PBE+D3 run on Ba3CdO4 (Pm-3m, cubic) finished: bulk modulus = 72 GPa